amorphous 1:4:1 indium-gallium-zinc oxide, Ga atom (with a share of the trapped electrons; neighbours O at 1.83, 1.86 and 1.96 Å; nearest metal In at 2.62 Å; 3.91 Å from the defect) at interstitial H (charge -1; as a hydroxyl; nearest metals Zn at 2.4 Å, Ga at 2.4 Å, Ga at 2.4 Å, Ga at 2.5 Å and Ga at 2.7 Å) | DFT-r2SCAN (remark: a learned potential made the glass; metals trap two of the electrons, and in HSE06 such forms are almost never as stable as charge +1; includes a lasting rearrangement of the glass) | change in atomic-sphere s occupancy Δn<sub>s</sub> (same atom, with the defect minus without): 0.08
amorphous In-Zn-O with In:Zn = 5:1, In atom (with a share of the trapped electrons; neighbours O at 2.14, 2.18, 2.23, 2.32 and 2.45 Å; nearest metal In at 3.03 Å; 2.69 Å from the defect) at interstitial H (charge -1; as a hydroxyl; nearest metals In at 2.6 Å, In at 2.7 Å, In at 2.7 Å, In at 3.0 Å and In at 3.1 Å) | DFT-r2SCAN (remark: a learned potential made the glass; it may ionize in a larger cell; metals trap two of the electrons, and in HSE06 such forms are almost never as stable as charge +1; includes a lasting rearrangement of the glass) | change in atomic-sphere s occupancy Δn<sub>s</sub> (same atom, with the defect minus without): 0.11